Simulation summary

| Formula | Symmetry | System | Functional | Remark | Result |
|---|---|---|---|---|---|
| Nb3S4 | P63/m | chlorine substituting for sulfur (6-fold site), site fraction 1/16 | PBE | - | cell parameter a 9.702 Å; unit cell dimension c 3.383 Å; doped-site bond distance d_avg, averaged over the 6 nearest neighbours 2.704 Å; change in cell volume per atom 1.126 % |
| Pb2ZrTiO6 | P4mm | Sb substituting for Ti, 1 in 4 | PBEsol | - | cell parameter a 4.036 Å; unit cell dimension c 8.311 Å; ⟨d_NN⟩ at the dopant site 1.930 Å; change in cell volume per atom 0.841 % |
| Ag2S | P43212 | (100) surface, 8.9 Å film | r²SCAN+SOC | - | E_vac − E_VBM 5.67 eV |
| ordered Hf0.5Zr0.5S3 | Pm | - | PBE+D3(BJ) | - | calculated smallest direct gap 1.135 eV |
| Hg4ZnTe5 | I-4m2 | (100) surface, 7.0 Å film | PBE | - | E_vac − E_VBM 4.97 eV |
| SeTeZr | P3m1 | 2D sheet, 3L | r²SCAN+D3(BJ) | - | density of states within about 0.2 eV of the Fermi energy 0.093 states/eV per atom |
| hexagonal trilithium phosphide | - | (10-10) surface plane, 3.6 Å thick film | HSE06 | - | E_vac − E_VBM 3.48 eV |
| CoNi3Si8 | Pm-3m | iron substituting for nickel, site fraction 1/12 | SevenNet-0 (machine-learned potential) | - | substitutional energy -0.28 eV |
| CoPd | R-3m | - | CHGNet 0.3.0 (machine-learned potential) | - | atomic volume 13.5 Å³/atom |
| BaCP2 | R-3m | (10-10) surface plane, 6.0 Å thick film | HSE06@PBE | - | electron affinity (EA) 3.30 eV |
| SnGeSiN4 | P21/m | - | r2SCAN | - | electron band mass 0.29 mₑ |
| BiSbTe3 | - | 2D sheet | RPBE | - | electron affinity (EA) 4.31 eV |
| NbNi3 | Pmmn | (100) surface, 4.2 Å film | r2SCAN | - | average nearest-neighbor distance ⟨d_NN⟩ 2.429 Å; slab thickness d between the centres of the outermost atoms 2.090 Å; shortest interatomic contact 2.409 Å |
| L12 Au3Cu | - | (111) surface plane, 9.2 Å thick film | WC | doubtful | density of states within about 0.2 eV of the Fermi energy 0.247 states/eV per atom |
| Bi2GeSb2Te7 | P3m1 | neutral antisite antimony on the tellurium sublattice (site 5 of 7), 36-atom simulation cell | rVV10 | - | calculated widest band gap in the vicinity of the Fermi level 0.296 eV; calculated E_gap (HOMO-LUMO) 0.000 eV |
| Ge2N4Si | I-42d | - | PBEsol | - | cell parameter a 6.731 Å; unit cell dimension c 6.612 Å |